Computed values

- aqueous Si(OSiH₃)F₂-OSiH₃ + NH₂O⁻ reaction (Si–O cleavage, SiO₂ cluster model), associative pathway, 3 additional explicit waters, etchant concentration 1 mol/L: PBE0-D3(BJ)/SMD//B3LYP-D4 (remark: this method missed its lab check) ΔG(separated reactants → reactant complex) at 25 °C 30.4 kJ mol⁻¹, ΔG at 25 °C from the separated reactants to the first transition state (Si–O bond formation with hydrogen transfer) 33.7 kJ mol⁻¹, G_rel of the 1st intermediate (adduct, T = 25 °C, referenced to separated reactants) -52.3 kJ mol⁻¹, Gibbs energy of the Si–O bond-forming transition state (TS2) at 25 °C measured from the reactants at infinite separation -5.9 kJ mol⁻¹, ΔG(IM2) relative to isolated reactants (adduct, T = 25 °C) -27.7 kJ mol⁻¹, Gibbs free energy change from the isolated reactants to transition state 3 (silicon–oxygen bond scission) at 25 °C 14.0 kJ mol⁻¹
- oxidation of the Si-Si bond in the SiGe cluster model Si(GeH₃)₂(OH)-SiH₃ by aqueous H₂O₂, 3 additional explicit water molecules, 1 M etchant, stepwise oxidation: PBE0-D3(BJ)/SMD//B3LYP-D4 (remark: this method missed its lab check) ΔG(separated reactants → reactant complex) at 25 °C 15.7 kJ mol⁻¹, G_rel of the intermediate (adduct, 25 °C, separated reactants as reference) 74.1 kJ mol⁻¹, Gibbs free energy of TS2 (Si–O formation, Si–Si and O–O cleavage, H transfer) relative to the separated reactants at 25 °C 97.2 kJ mol⁻¹, Gibbs free energy of the product complex relative to the separated reactants at 25 °C -477.2 kJ mol⁻¹
- oxidation of the Ge–Si bond in the SiGe cluster model GeHF₂-SiH₃ by HO₂⁻ in water, 3 additional explicit water molecules, 1 M etchant, stepwise oxidation: ωB97M-V/C-PCM//B3LYP-D4 (remark: this method missed its lab check) ΔG(separated reactants → reactant complex) at 25 °C 4.2 kJ mol⁻¹, G_rel of the 1st intermediate (adduct, T = 25 °C, referenced to separated reactants) -38.1 kJ mol⁻¹, Gibbs energy of the second transition state relative to the separated reactants (Si-O forms, Ge-Si breaks and Ge-O breaks, 25 °C) 7.4 kJ/mol, Gibbs energy of the second reaction intermediate referenced to the infinitely separated reactants (after bond scission, with no group in its place, 25 °C) -73.9 kJ mol⁻¹, Gibbs energy of the third transition state relative to the separated reactants (Ge-O forms and O-O breaks, 25 °C) -22.3 kJ/mol, Gibbs free energy of the product complex relative to the separated reactants at 25 °C -521.9 kJ mol⁻¹
- Ta–N bond cleavage in TaO(OH)₂-NHTaO(OH)₂ (a cluster model of an oxidized tantalum nitride surface) by HCl in aqueous solution, 3 further explicit waters, etchant at 1 mol/L, its parts already together: ωB97M-V/SMD//B3LYP-D4 (remark: this method missed its lab check; includes the metal's uptake of water; the metal may hold too few waters; forms with a further bridge, which can be much lower, were left out) ΔG(separated reactants → reactant complex) at 25 °C -124.7 kJ mol⁻¹, Gibbs free energy of the product complex relative to the separated reactants at 25 °C -185.3 kJ mol⁻¹
- aqueous cleavage of the Ge-Si bond of GeH-Si at a corner of a ten-atom cage cut from silicon and capped with H, as on a (111) face, with Si elsewhere (a cluster model of SiGe) by HF, direct reaction in 1 M etchant without forming an adduct, 3 extra explicit solvent waters: LC-ωPBE-D3(BJ)/SMD//B3LYP-D4 (remark: this method missed its lab check) ΔG(separated reactants → reactant complex) at 25 °C 27.1 kJ mol⁻¹, ΔG‡ relative to separated reactants (Ge-F forming, Ge-Si breaking, H transfer, 25 °C) 198.6 kJ mol⁻¹, Gibbs free energy of the product complex relative to the separated reactants at 25 °C 53.4 kJ mol⁻¹
- the aqueous cleavage of the Si-H bond of SiH(SiH3)2-H (a cluster model of silicon) by water (helped by HF), 3 further explicit waters, etchant at 1 mol/L, associative path: LC-ωPBE-D3(BJ)/SMD//B3LYP-D4 (remark: this method missed its lab check) ΔG(separated reactants → reactant complex) at 25 °C 30.8 kJ mol⁻¹, ΔG at 25 °C from the separated reactants to the first transition state (Si–O bond formation with hydrogen transfer) 131.7 kJ mol⁻¹, G_rel of the intermediate (adduct, 25 °C, separated reactants as reference) 127.2 kJ mol⁻¹, Gibbs free energy of the product complex relative to the separated reactants at 25 °C -14.2 kJ mol⁻¹
- aqueous cleavage of the Si-B bond of SiH2(OH)-BH3⁻ (a cluster model of boron-doped silicon) by HF2⁻, direct reaction in 1 M etchant without forming an adduct, 3 extra explicit solvent waters: DLPNO-CCSD(T)/CBS//B3LYP-D4 plus ωB97M-V/SMD solvation (remark: this method missed its lab check; continuum solvation is poor at so high a charge) ΔG(separated reactants → reactant complex) at 25 °C 26.1 kJ mol⁻¹, Gibbs free energy of the first transition state (H transfer) relative to the separated reactants at 25 °C 122.1 kJ mol⁻¹, Gibbs free energy of the intermediate (bond intact) relative to the separated reactants at 25 °C 55.4 kJ mol⁻¹, Gibbs energy of the second transition state relative to the separated reactants (Si-F forms and Si-B breaks, 25 °C) 61.6 kJ/mol, Gibbs free energy of the product complex relative to the separated reactants at 25 °C -94.9 kJ mol⁻¹
- TaO(OH)₂-OTaO(OH)₂ + 2 HF reaction (aqueous, Ta-O cleavage, Ta₂O₅ cluster model), microsolvated by 3 additional H2O, c(preassociated etchant) = 1 mol/L, entering ligand first adds to the metal center: r2SCAN-D4/SMD//B3LYP-D4 (remark: this method missed its lab check; includes the metal's uptake of water; the metal may hold too few waters; forms with a further bridge, which can be much lower, were left out) ΔG(separated reactants → reactant complex) at 25 °C -83.5 kJ mol⁻¹, ΔG at 25 °C from the separated reactants to the first transition state (Ta–F bond formation with hydrogen transfer) -69.1 kJ mol⁻¹, G_rel of the 1st intermediate (intact bond, new metal-bound group other than H2O, T = 25 °C, referenced to separated reactants) -132.6 kJ mol⁻¹, Gibbs energy of the Ta–F bond-forming transition state (TS2) at 25 °C measured from the reactants at infinite separation -85.7 kJ mol⁻¹, second-intermediate free energy referenced to the free reactants (bond not yet broken, entering group other than water bonded to the metal, 25 °C) -101.2 kJ mol⁻¹, Gibbs free energy at 25 °C of the 3rd intermediate (bond uncleaved, newly coordinated non-aqua ligand on the metal) minus that of the isolated reactants -169.0 kJ mol⁻¹
- the aqueous cleavage of the Si-O bond of Si(OH)2F-OSi(OH)3 (a cluster model of SiO2) by NH3, 3 further explicit waters, etchant at 1 mol/L, associative path: LC-ωPBE-D3(BJ)/SMD//B3LYP-D4 (remark: this method missed its lab check) ΔG(separated reactants → reactant complex) at 25 °C 5.0 kJ mol⁻¹, Gibbs free energy of the first transition state (Si-N bond formation) relative to the separated reactants at 25 °C 37.2 kJ mol⁻¹, G_rel of the 1st intermediate (adduct, T = 25 °C, referenced to separated reactants) 14.0 kJ mol⁻¹, Gibbs energy of the Si–O bond-forming transition state (TS2) at 25 °C measured from the reactants at infinite separation 58.4 kJ mol⁻¹, ΔG(IM2) relative to isolated reactants (adduct, T = 25 °C) 47.4 kJ mol⁻¹, Gibbs free energy of TS3 (3 H transfers) relative to the separated reactants at 25 °C 79.8 kJ mol⁻¹
- Ge-H bond cleavage in GeH(SiH₃)F-H (SiGe cluster model) by aqueous HF₂⁻, associative pathway, 3 additional explicit waters, etchant concentration 1 mol/L: DLPNO-CCSD(T)/CBS//B3LYP-D4 plus ωB97M-V/SMD solvation (remark: this method missed its lab check) ΔG(separated reactants → reactant complex) at 25 °C 20.6 kJ mol⁻¹, G_rel of the intermediate (adduct, 25 °C, separated reactants as reference) 22.3 kJ mol⁻¹, Gibbs free energy of TS2 (Ge–H bond cleavage with H transfer) relative to the separated reactants at 25 °C 134.3 kJ mol⁻¹, Gibbs free energy of the product complex relative to the separated reactants at 25 °C 0.4 kJ mol⁻¹
- aqueous YCl₂(H₂O)-OY(OH)₂(H₂O) + HF₂⁻ reaction (Y–O cleavage, Y₂O₃ cluster model), with 3 extra explicit water molecules and 1 M etchant, route where the new group first attaches to the metal: ωB97M-V/SMD//B3LYP-D4 (remark: this method missed its lab check; includes the metal's uptake of water; the metal may hold too few waters; forms with a further bridge, which can be much lower, were left out) ΔG(separated reactants → reactant complex) at 25 °C -108.0 kJ mol⁻¹, Gibbs free energy of the first transition state (Y-F bond formation) relative to the separated reactants at 25 °C -93.0 kJ mol⁻¹, G_rel of the 1st intermediate (intact bond, new metal-bound group other than H2O, T = 25 °C, referenced to separated reactants) -147.8 kJ mol⁻¹, Gibbs energy of the Y–F bond-forming transition state (TS2) at 25 °C measured from the reactants at infinite separation -109.2 kJ mol⁻¹, second-intermediate free energy referenced to the free reactants (bond not yet broken, entering group other than water bonded to the metal, 25 °C) -172.8 kJ mol⁻¹, Gibbs free energy of TS3 (2 H transfers) relative to the separated reactants at 25 °C -133.3 kJ mol⁻¹
- oxidative attack by H₂O₂ on the Ge–H bond of GeH₃-H in water, one-step oxidation pathway at c_etchant = 1 M, model with 3 additional explicit H₂O: DLPNO-CCSD(T)/CBS//B3LYP-D4 plus ωB97M-V/SMD solvation (remark: this method missed its lab check) ΔG(separated reactants → reactant complex) at 25 °C 27.8 kJ mol⁻¹, activation free energy ΔG‡ with respect to the isolated reactants for Ge–H/O–O cleavage and Ge–O/H–O formation with 4 H transferred at 25 °C 139.3 kJ mol⁻¹, Gibbs free energy of the product complex relative to the separated reactants at 25 °C -347.8 kJ mol⁻¹
- aqueous cleavage of the Si-O bond of Si(CH3)2-O in the ring Si(CH3)2O(SiH2O)2 (a cluster model of a low-k organosilicate) by F⁻, associative pathway, 3 additional explicit waters, etchant concentration 1 mol/L: ωB97M-V/C-PCM//B3LYP-D4 (remark: this method missed its lab check) ΔG(separated reactants → reactant complex) at 25 °C 43.2 kJ mol⁻¹, Gibbs free energy of the first transition state (Si-F bond formation) relative to the separated reactants at 25 °C 61.7 kJ mol⁻¹, G_rel of the intermediate (adduct, 25 °C, separated reactants as reference) 55.1 kJ mol⁻¹, ΔG‡(TS2) with respect to the separated reactants for Si–O bond scission at 25 °C 62.4 kJ mol⁻¹, Gibbs free energy of the product complex relative to the separated reactants at 25 °C 37.9 kJ mol⁻¹
- aq. ClO⁻ oxidation of SiH₂(SiH₃)-SiH₃ (Si-Si bond, Si cluster model), 3 additional explicit water molecules, 1 M etchant, stepwise oxidation: PBE0-D3(BJ)/SMD//B3LYP-D4 (remark: this method missed its lab check) ΔG(separated reactants → reactant complex) at 25 °C 43.2 kJ mol⁻¹, Gibbs free energy of the first transition state (Si-O bond formation) relative to the separated reactants at 25 °C 55.3 kJ mol⁻¹, G_rel of the intermediate (adduct, 25 °C, separated reactants as reference) 47.0 kJ mol⁻¹, Gibbs energy of the second transition state relative to the separated reactants (Si-O forms, Si-Si breaks and O-Cl breaks, 25 °C) 52.6 kJ/mol, Gibbs free energy of the product complex relative to the separated reactants at 25 °C -414.9 kJ mol⁻¹
- Cl₂-induced Ge–Ge bond oxidation in a Ge(GeH₃)(OH)₂-GeH₃ cluster modeling elemental Ge under aqueous conditions, one-step oxidation pathway at c_etchant = 1 M, model with 3 additional explicit H₂O: r2SCAN-D4/SMD//B3LYP-D4 (remark: this method missed its lab check) ΔG(separated reactants → reactant complex) at 25 °C 13.1 kJ mol⁻¹, Gibbs energy of the transition state relative to the separated reactants (2 Ge-Cl bonds form, Ge-Ge breaks and Cl-Cl breaks, 25 °C) 46.1 kJ/mol, Gibbs free energy of the product complex relative to the separated reactants at 25 °C -290.7 kJ mol⁻¹
- attack by water, facilitated by aqueous H₂PO₄⁻, that cleaves the Si–N linkage of a SiF₃-NHSiH₃ cluster representing silicon nitride, associative pathway, 3 additional explicit waters, etchant concentration 1 mol/L: LC-ωPBE-D3(BJ)/SMD//B3LYP-D4 (remark: this method missed its lab check) ΔG(separated reactants → reactant complex) at 25 °C 18.3 kJ mol⁻¹, G(TS1) − ΣG(isolated reactants) at 25 °C (Si–O bond formation and 3 H transfers) 18.5 kJ mol⁻¹, G_rel of the 1st intermediate (adduct, T = 25 °C, referenced to separated reactants) -18.3 kJ mol⁻¹, TS2 free energy referenced to the free reactants (H-transfer step, T = 25 °C) 6.7 kJ mol⁻¹, ΔG(IM2) relative to isolated reactants (adduct, T = 25 °C) -26.7 kJ mol⁻¹, ΔG‡ for Si-O bond formation via TS3 measured from the separated reactants at 25 °C -2.3 kJ mol⁻¹
- the aqueous cleavage of the Al-O bond of Al(OH)F(H2O)-OAl(OH)2(H2O) (a cluster model of Al2O3) by HF2⁻, 3 further explicit waters, etchant at 1 mol/L, a path on which the metal first binds the new group: ωB97M-V/C-PCM//B3LYP-D4 (remark: this method missed its lab check; includes the metal's uptake of water; the metal may hold too few waters; forms with a further bridge, which can be much lower, were left out) ΔG(separated reactants → reactant complex) at 25 °C -9.2 kJ mol⁻¹, ΔG at 25 °C from the separated reactants to the first transition state (Al–F bond formation with hydrogen transfer) -1.4 kJ mol⁻¹, G_rel of the 1st intermediate (intact bond, new metal-bound group other than H2O, T = 25 °C, referenced to separated reactants) -76.9 kJ mol⁻¹, Gibbs energy of the Al–F bond-forming transition state (TS2) at 25 °C measured from the reactants at infinite separation -53.5 kJ mol⁻¹, second-intermediate free energy referenced to the free reactants (bond not yet broken, entering group other than water bonded to the metal, 25 °C) -105.6 kJ mol⁻¹, Gibbs free energy change from the isolated reactants to transition state 3 (aluminum–oxygen bond scission) at 25 °C -67.9 kJ mol⁻¹
- the aqueous cleavage of the Si-O bond of Si(OSiH3)2(OH)-OSiH3 (a cluster model of SiO2) by HF, 3 further explicit waters, etchant at 1 mol/L, associative path: ωB97M-V/C-PCM//B3LYP-D4 (remark: this method missed its lab check) ΔG(separated reactants → reactant complex) at 25 °C 35.0 kJ mol⁻¹, G(TS1) − ΣG(isolated reactants) at 25 °C (Si–F bond formation and 2 H transfers) 67.3 kJ mol⁻¹, G_rel of the 1st intermediate (adduct, T = 25 °C, referenced to separated reactants) 58.2 kJ mol⁻¹, ΔG(IM2) relative to isolated reactants (adduct, T = 25 °C) 45.2 kJ mol⁻¹, Gibbs free energy of the product complex relative to the separated reactants at 25 °C 21.7 kJ mol⁻¹
- the aqueous cleavage of the Si-N bond of Si(NH2)2(OH)-N(SiH3)2 (a cluster model of silicon nitride) by HF, 3 further explicit waters, etchant at 1 mol/L, associative path: LC-ωPBE-D3(BJ)/SMD//B3LYP-D4 (remark: this method missed its lab check) ΔG(separated reactants → reactant complex) at 25 °C -7.0 kJ mol⁻¹, Gibbs free energy of the first transition state (Si-F bond formation) relative to the separated reactants at 25 °C 11.9 kJ mol⁻¹, G_rel of the 1st intermediate (adduct, T = 25 °C, referenced to separated reactants) -30.9 kJ mol⁻¹, TS2 free energy referenced to the free reactants (H-transfer step, T = 25 °C) 4.4 kJ mol⁻¹, ΔG(IM2) relative to isolated reactants (adduct, T = 25 °C) 3.3 kJ mol⁻¹, G(TS3) − ΣG(isolated reactants) for Si–O bond making with H transfer at 25 °C 18.2 kJ mol⁻¹
- the aqueous oxidation of the Ge-Ge bond of Ge(GeH3)2F-GeH3 (a cluster model of germanium) by peracetic acid, 3 further explicit waters, etchant at 1 mol/L, one-step oxidation: ωB97M-V/SMD//B3LYP-D4 (remark: this method missed its lab check) ΔG(separated reactants → reactant complex) at 25 °C 17.8 kJ mol⁻¹, Gibbs free energy of the product complex relative to the separated reactants at 25 °C -358.3 kJ mol⁻¹
- oxidation of the Ge–Si bond in the SiGe cluster model Ge(SiH₃)(OH)₂-SiH₃ by HO₂⁻ in water, 6 additional explicit water molecules, 1 M etchant, stepwise oxidation: r2SCAN-D4/SMD//B3LYP-D4 (remark: this method missed its lab check) ΔG(separated reactants → reactant complex) at 25 °C 3.4 kJ mol⁻¹, Gibbs free energy of the first transition state (Si-O bond formation) relative to the separated reactants at 25 °C 15.5 kJ mol⁻¹, Gibbs free energy of the intermediate (bond intact) relative to the separated reactants at 25 °C 6.3 kJ mol⁻¹, Gibbs energy of the second transition state relative to the separated reactants (Ge-O forms, Ge-Si breaks, O-O breaks and H transfer, 25 °C) 5.6 kJ/mol, Gibbs free energy of the product complex relative to the separated reactants at 25 °C -453.7 kJ mol⁻¹
- aqueous cleavage of the Ti-N bond of Ti(OH)3-NHTi(OH)3 (a cluster model of the oxidised surface of a nitride of Ti) by two HF, microsolvated by 3 additional H2O, c(preassociated etchant) = 1 mol/L, entering ligand first adds to the metal center: ωB97M-V/SMD//B3LYP-D4 (remark: this method missed its lab check; includes the metal's uptake of water; the metal may hold too few waters; forms with a further bridge, which can be much lower, were left out) ΔG(separated reactants → reactant complex) at 25 °C -34.7 kJ mol⁻¹, ΔG at 25 °C from the separated reactants to the first transition state (Ti–F bond formation with hydrogen transfer) -31.0 kJ mol⁻¹, G_rel of the 1st intermediate (intact bond, new metal-bound group other than H2O, T = 25 °C, referenced to separated reactants) -73.7 kJ mol⁻¹, Gibbs energy of the Ti–F bond-forming transition state (TS2) at 25 °C measured from the reactants at infinite separation -58.7 kJ mol⁻¹, second-intermediate free energy referenced to the free reactants (bond not yet broken, entering group other than water bonded to the metal, 25 °C) -99.9 kJ mol⁻¹, Gibbs free energy of the product complex relative to the separated reactants at 25 °C -137.2 kJ mol⁻¹
- oxidation of the Si-Si bond in the silicon cluster model Si(SiH₃)F₂-SiH₃ by H₂SO₅ in aqueous solution, 3 extra waters included explicitly, relative to the preassociated etchant at 1 M, multistep oxidation path: PBE0-D3(BJ)/SMD//B3LYP-D4 (remark: this method missed its lab check; a structure keeps a stray imaginary mode) ΔG(separated reactants → reactant complex) at 25 °C 23.9 kJ mol⁻¹
- H₃O⁺-promoted hydrolysis of the Si–N bond of the Si3N4 model cluster Si(NHSiH₃)(OH)₂-NHSiH₃ in water, associative pathway, 3 additional explicit waters, etchant concentration 1 mol/L: r2SCAN-D4/SMD//B3LYP-D4 (remark: this method missed its lab check) ΔG(separated reactants → reactant complex) at 25 °C 18.5 kJ mol⁻¹, Gibbs free energy of the first transition state (Si-O bond formation) relative to the separated reactants at 25 °C 43.9 kJ mol⁻¹, G_rel of the 1st intermediate (adduct, T = 25 °C, referenced to separated reactants) 29.2 kJ mol⁻¹, ΔG(IM2) relative to isolated reactants (adduct, T = 25 °C) 37.4 kJ mol⁻¹, Gibbs energy of the third reaction intermediate (adduct) minus the summed Gibbs energies of the individual reactants at 25 °C -5.8 kJ mol⁻¹, Gibbs free energy of the product complex relative to the separated reactants at 25 °C -31.0 kJ mol⁻¹